{"formula": "RhSi4", "sg": "P3_121", "xc": "DFT-r2SCAN", "imaginary dielectric function ε_2 (interband only) at 3 eV": 25, "imaginary dielectric function ε_2 (interband only) at 5 eV": 14}
{"formula": "Cs3BaMg2F9", "sg": "P-3m1", "xc": "DFT-HSE06", "theoretical E_g^dir [eV]": 8.97, "theoretical energy gap including spin-orbit interaction [eV]": 8.81}
{"formula": "SrYPt4Si4", "sg": "P4mm", "xc": "DFT-r2SCAN", "resistivity × MFP, worst axis [×10⁻¹⁶ Ω m²]": 72.3}
{"formula": "NbW3S8", "sg": "Pmm2", "xc": "r²SCAN+rVV10", "ħω_p [eV]": 1.68, "√⟨v_F²⟩ [×10⁵ m/s]": 3.14, "ρλ [×10⁻¹⁶ Ω m²]": 55.0, "plasma frequency along the direction where it is lowest [eV]": 0.94, "ħω_p (max) [eV]": 2.23, "ρλ along the most favorable axis [×10⁻¹⁶ Ω m²]": 30.5}
{"formula": "Nb6NiAs2", "sg": "P-62m", "xc": "DFT-r2SCAN", "DOS at the Fermi level [per eV per atom]": 0.81}
{"formula": "YBi(BO3)2", "sg": "R-3", "xc": "r²SCAN shifted to the HSE06 gap + spin-orbit coupling", "E_onset (direct absorption, α = 1/μm) [eV]": 4.44, "theoretical energy difference ΔE (absorption onset minus band gap) [eV]": 0.10, "E_onset (direct absorption, α = 10/μm) [eV]": 4.46, "absorption coefficient at 589 nm from direct transitions [per μm]": 0.00, "theoretical maximum power conversion efficiency of a 0.5 μm thick solar cell from direct absorption [%]": 0.0}
{"formula": "Y8IrIn2", "sg": "C2/m", "xc": "DFT-r2SCAN", "principal component of the electric field gradient at the indium site [×10²¹ V/m²]": 8.16, "In-site field-gradient asymmetry parameter": 0.19, "absolute value of the nuclear quadrupole coupling constant of indium [MHz]": 152, "highest In NQR frequency [MHz]": 25.3}
{"formula": "Ca2AlNbO6", "sg": "P21/c", "xc": "r²SCAN shifted to the HSE06 gap", "refractive index at 5° from [001] at a wavelength of 589 nm": 2.07, "refractive index along the b axis at 589 nm": 2.08, "refractive index (589 nm, nearly ⊥ bc plane)": 2.09}
{"formula": "LaPd2ZnGa", "sg": "I-4m2", "xc": "DFT-r2SCAN", "imaginary dielectric function ε_2 (interband only) at 3 eV": 10, "imaginary dielectric function ε_2 (interband only) at 5 eV": 4.9}
{"formula": "Fe2RuZnC", "sg": "P4/mmm", "xc": "DFT-HSE06", "theoretical energy gap [eV]": 0.00}
{"formula": "Ag3Al5", "sg": "C2/m", "xc": "DFT-r2SCAN", "ħω_p [eV]": 7.01, "√⟨v_F²⟩ [×10⁵ m/s]": 9.98, "ρλ [×10⁻¹⁶ Ω m²]": 10.6, "plasma frequency along the direction where it is lowest [eV]": 6.25, "ħω_p (max) [eV]": 7.74, "ρλ along the most favorable axis [×10⁻¹⁶ Ω m²]": 8.86}
{"formula": "WIr2", "sg": "Cmcm", "xc": "DFT-r2SCAN", "C_abs/V of a small sphere in water (400–700 nm) [μm²/μm³]": 7.2, "C_abs/V of a small sphere in water (700–1350 nm) [μm²/μm³]": 3.9}
{"formula": "C2H6Cl4STe", "sg": "P21/c", "xc": "r²SCAN+rVV10", "distance to the convex hull [meV atom⁻¹]": 0.0, "cohesive energy [eV per atom]": 3.30, "mass per unit volume [g/cm^3]": 2.42, "formation enthalpy with spin-orbit coupling [eV per atom]": -0.425}
{"formula": "CaY2Co", "sg": "P4/mmm", "xc": "DFT-r2SCAN", "E_f [eV per atom]": -0.04}
{"formula": "YNi2Zn9", "sg": "I4_1/amd", "xc": "DFT-r2SCAN", "modulus of elasticity in shear [GPa]": 40.6, "Young's modulus E [GPa]": 109, "Poisson's ratio": 0.34, "mass per unit volume [g/cm^3]": 7.61, "modulus of hydrostatic compression [GPa]": 110, "elastic anisotropy (universal index)": 0.51}
{"formula": "Cd2NiPaO6", "sg": "C2/m", "xc": "DFT-HSE06", "max. abs. magnetic moment per Ni atom (within atomic spheres) [μ_B]": 0.91}
{"formula": "Pd3Ag", "sg": "Imm2", "xc": "DFT-r2SCAN", "total magnetic moment per atom [μB per atom]": 0.17}
{"formula": "HfCo3Ga2", "sg": "Cmmm", "xc": "DFT-r2SCAN", "E_f [eV per atom]": -0.30}
{"formula": "Ga2Te3", "sg": "I4_1md", "xc": "r²SCAN+rVV10", "conduction-band effective mass [m₀]": 0.40, "measured": "Ga2Te3 (α, cubic, F-43m): electron mass 0.39 m_e"}
{"formula": "Cu2AuIn", "sg": "Pmmn", "xc": "DFT-r2SCAN", "Cu–Au nearest-neighbor distance [Å]": 2.68, "Cu–In nearest-neighbor distance [Å]": 2.72}
{"formula": "Sc6RuIr5", "sg": "Cmmm", "xc": "DFT-r2SCAN", "E_f [eV per atom]": -1.06}
{"formula": "Y5ScS6", "sg": "C2/m", "xc": "DFT-r2SCAN", "L* value": 89, "a*": -3, "yellowness (b*)": 29, "colour coordinate C* (CIELAB)": 29}
{"formula": "VPd9Sb2", "sg": "P4/mmm", "xc": "DFT-r2SCAN", "principal component of the electric field gradient at the vanadium site [×10²¹ V/m²]": -2.33, "V-site field-gradient asymmetry parameter": 0.00, "absolute value of the nuclear quadrupole coupling constant of vanadium [MHz]": 2.93, "highest V NQR frequency [MHz]": 0.629, "principal component of the electric field gradient at the antimony site [×10²¹ V/m²]": 1.47, "Sb-site field-gradient asymmetry parameter": 0.00}
{"formula": "Y5Si3N9", "sg": "Cmce", "xc": "DFT-r2SCAN", "effective mass of electrons along the crystallographic b axis [m₀]": 0.97, "electron effective mass m_e* along the c direction [m₀]": 1.5, "m_e*[100] [m₀]": 4.3}